DFT results

amorphous In-Ga-O with In:Ga = 3:1, Ga atom (bonded to 4 O; 3.20 Å from the defect) at two interstitial H from a split H2 (charge 0; as one H on metal and a hydroxyl; the metals nearest to either H are In at 1.9 Å, In at 2.4 Å, Ga at 2.4 Å, In at 2.5 Å and In at 2.9 Å) by HSE06 on r2SCAN geometries (remark: such values missed their lab check; a learned potential made the glass) -> ⁷¹Ga quadrupolar coupling constant C_Q 12.5 MHz
amorphous Ga-Zn-O with Ga:Zn = 1:1, Ga atom (bonded to 4 O at 1.82 to 1.86 Å), quenched structure 4, no defects by HSE06 on r2SCAN geometries (remark: such values missed their lab check; a learned potential made the glass; the sign means little, as η is near 1) -> ⁷¹Ga quadrupolar coupling constant C_Q 10.3 MHz
amorphous indium gallium zinc oxide with an atomic ratio of In:Ga:Zn = 2:1:3, Ga atom (bonded to 4 O; 3.85 Å from the defect) at an O vacancy (charge 0; the missing O was bonded to 2 In and 1 Zn; nearest metals Zn at 1.3 Å, In at 2.1 Å, In at 2.2 Å, Ga at 2.9 Å and Ga at 3.0 Å) by HSE06 on r2SCAN geometries (remark: such values missed their lab check; a learned potential made the glass) -> ⁷¹Ga quadrupolar coupling constant C_Q -7.9 MHz
amorphous indium gallium zinc oxide with an atomic ratio of In:Ga:Zn = 1:4:1, Ga atom (bonded to 6 O; to 5 O without the defect; 2.50 Å from the defect) at interstitial H (charge -1; as a hydroxyl; nearest metals In at 2.4 Å, Ga at 2.5 Å, Ga at 2.7 Å, In at 2.8 Å and In at 2.8 Å) by HSE06 on r2SCAN geometries (remark: such values missed their lab check; a learned potential made the glass; metals trap two of the electrons, and in HSE06 such forms are almost never as stable as charge +1; includes a lasting rearrangement of the glass) -> ⁷¹Ga quadrupolar coupling constant C_Q 12.4 MHz